Within r2SCAN on HSE06 geometries, C on O's site next to Y on Hf's site in monoclinic HfO2 [P21/c] (charge 0, spin 1/2, on the O site with 3 Hf at a mean 2.08 Å, about C1 symmetry, nucleus: Hf with 7 O at 2.04 to 2.24 Å, 3.15 Å from the atom with the most spin) is found to have an integrated spin magnetization in the atom's Voronoi volume of 0.011 electrons.
Within r2SCAN+rVV10//rev-vdW-DF2, the reaction Al(MeCp)Cl2* → Al(MeCp)Cl* + Cl* on Al-terminated D023-ZrAl3(110) (remark: the same calculation in rev-vdW-DF2 missed its lab check) is found to have a reaction barrier measured from the adsorbed reactant of 0.10 eV and a transition-state level on the energy profile, with the gas-phase reactant as zero of -2.27 eV.
Within DFT (r2SCAN), Be_W in a-W39Si23N38 (sample mean, one value per site) (remark: a learned potential made the glass) is found to have a magnetic moment on Be of 0 Bohr magnetons and a nearest-neighbor distance of Be of 1.65 Å.
Within HSE06 on r2SCAN+rVV10 geometries, tetragonal (P42/nmc) Hf0.5Zr0.5O2 with Ba on 3.12% of the cation sites and compensating vacancies on 1.56% of the O sites (clamped to the polar phase's (111) plane at +2% biaxial strain, in its own lowest orientation, one quasi-random Zr16Hf15BaO63 cell) (remark: not checked against measurements; the tetragonal cell is distorted, and is tetragonal only on average) is found to have a HOMO offset relative to the polar Pca2_1 film, with levels aligned at the anions of 0.04 eV and a CBO with respect to the polar Pca21 film, aligned at the anions of 0.10 eV.